DFT results

## hexagonal Sn₃Pt₂ [P6₃/mmc], neutral Sn vacancy defect (10-fold site), in the platinum-rich limit, using a cell of 30 atoms
MACE-MPA-0 (machine-learned potential) results
formation energy: 0.4 eV

## ZrTiN2 [R-3m], neutral Ti vacancy, 32-atom cell, from the pure elements
DFT (PBEsol) results
formation energy: 4.1 eV